First-principles data

Compound & Symmetry & System & Theory & Remark & Result \\
\hline
trivanadium tetrasulfide & P63/m & Bi at the vanadium position (Bi_V), 1 of 12 replaced & rMS-RPBEl & - & density of states within about 0.4 eV of the Fermi energy 0.467 states/eV per atom \\
Na3InCl6 & R-3 & neutral Na vacancy (site 2 of 2), 30-atom cell & r2SCAN & - & total magnetic moment per cell 1 Bohr magnetons; largest atomic spin magnetic moment 0.143 Bohr magnetons \\
ScZrF6 & Fm-3m & Hf at the Zr position (Hf_Zr), 1 of 4 replaced & MS-PBEl & doubtful: it includes the strain energy of another functional's geometry & substitutional energy 0.1 eV \\
ilmenite-type magnesium metagermanate & R-3 & Co at the Mg position (Co_Mg), 12.5% Co doping & HSE06 & - & cell parameter a 4.938 Å; c lattice constant 13.77 Å; average distance from the dopant site to its 6 nearest neighbors 2.121 Å; ΔV_atom/V_atom 0.223 % \\